Computed values

With r2SCAN+SOC, we obtain for a (100) slab of Zn₂Pt₂Ba (I4/mmm, no. 139) (slab thickness = 8.6 Å) a specific surface energy of 1.0 J m⁻².
With HSE, we obtain for a (010) slab of KNO₂ (P2₁/c, no. 14) (slab thickness = 4.8 Å) a specific surface energy of 0.2 J m⁻².
With r²SCAN, we obtain for the (110) surface of ScNi5Al4 (P4/mmm) (8.2 Å film) a specific surface energy of 1.6 J m⁻².
With GGA-PBEsol, we obtain for a (110) slab of YLaCa₂ (P4mm, no. 99) (slab thickness = 7.9 Å) a specific surface energy of 0.7 J m⁻².
Calculations on a (101) slab of Co₂Fe₆N (I4/mmm, no. 139) (slab thickness = 8.2 Å) with MACE-MPA-0 (machine-learned potential) yield a specific surface energy of 2.5 J m⁻².
With PET-OMat-S (machine-learned potential), we obtain for a (100) slab of Zn₆Ag₃Au₂ (C2/m, no. 12) (slab thickness = 12.5 Å) a specific surface energy of 0.6 J m⁻².
With PET-OMAD-S (machine-learned potential), we obtain for a (100) slab of Zn₃Sr (C2/m, no. 12) (slab thickness = 15.2 Å) a specific surface energy of 0.6 J m⁻².
With HSE, we obtain for a (010) slab of Cu₂AsSe₂S (Cmc2₁, no. 36) (slab thickness = 7.3 Å) (remark: doubtful: it includes the strain energy of another functional's geometry) a specific surface energy of 0.1 J m⁻².
Calculations on the (110) surface of Ti2MnFe (P4/mmm) (6.2 Å film) with r²SCAN (remark: doubtful) yield a specific surface energy of 2.1 J m⁻².
Calculations on a (110) slab of ordered LaAs₀.₅Sb₀.₅ (P4/mmm, no. 123) (slab thickness = 15.7 Å) with PET-OMat-S (machine-learned potential) yield a specific surface energy of 0.5 J m⁻².
Calculations on the (010) surface of Cr2Fe (Fmmm) (9.7 Å film) with r²SCAN (remark: doubtful: the cells may be in different spin or electronic states, so their differences needn't come from the stated change) yield a specific surface energy of 2.9 J m⁻².
Calculations on the (100) surface of MnFe2Ni (I4/mmm) (5.2 Å film) with HISS (remark: doubtful: it includes the strain energy of another functional's geometry) yield a specific surface energy of 1.0 J m⁻².
Calculations on the (110) surface of Y3PdZn2 (P4/mmm) (7.5 Å film) with r²SCAN yield a specific surface energy of 1.2 J m⁻².
Calculations on the (100) surface of HfZr2N (Cmc21) (6.4 Å film) with rev-vdW-DF2 (remark: doubtful: it includes the strain energy of another functional's geometry) yield a specific surface energy of 2.3 J m⁻².
Calculations on a (100) slab of LaCN₂F (Cmcm, no. 63) (slab thickness = 7.7 Å) with sX-LDA (remark: doubtful: it includes the strain energy of another functional's geometry) yield a specific surface energy of 0.8 J m⁻².
Calculations on the (100) surface of Ga4AlPSb4 (Imm2) (6.4 Å film) with r²SCAN yield a specific surface energy of 0.6 J m⁻².
Calculations on a (100) slab of NaAsS₂ (C2/c, no. 15) (slab thickness = 13.2 Å) with MACE-MPA-0 (machine-learned potential) yield a specific surface energy of 0.3 J m⁻².
With r2SCAN+D3(BJ), we obtain for the (100) surface of RbNa2TaSe4 (I-42m) (11.3 Å film) a specific surface energy of 0.3 J m⁻².
Calculations on the (100) surface of SrHfIr2Al (I-4m2) (4.2 Å film) with GGA-PBEsol yield a specific surface energy of 1.5 J m⁻².
Calculations on a (100) slab of Hg₂CdSe₂Te (Cmc2₁, no. 36) (slab thickness = 6.6 Å) with PET-OMat-S (machine-learned potential) yield a specific surface energy of 0.1 J m⁻².
With HSE, we obtain for the (110) surface of Sc5PtAu4 (P4/mmm) (4.7 Å film) (remark: doubtful: it includes the strain energy of another functional's geometry) a specific surface energy of 1.2 J m⁻².
Calculations on the (10-10) surface of Al3AsSb2 (P63mc) (7.3 Å film) with LDA yield a specific surface energy of 0.6 J m⁻².
With EAM (force field), we obtain for the (110) surface of FeCo4 (I4/m) (13.2 Å film) a specific surface energy of 2.2 J m⁻².
With r2SCAN+rVV10, we obtain for a (101) slab of Pt₅Cr (P4/mmm, no. 123) (slab thickness = 10.6 Å) (remark: doubtful: it includes the strain energy of another functional's geometry) a specific surface energy of 2.4 J m⁻².